With RPA (GPAW), we obtain for oxygen on a monolayer of Co on Ir(111) at -4.8% strain a differential O adsorption energy from 1/2 to 1 ML of -1.16 eV.